Compound	Symmetry	Theory	G_Hill [GPa]	Hill-averaged Young's modulus [GPa]	Elastic stiffness coefficient c11 [GPa]	Elastic stiffness coefficient c12 [GPa]	Elastic stiffness coefficient c13 [GPa]
HfSi3C4	P3m1	GFN1-xTB (tight binding)	38.48	107.0	314.1	102.1	76.31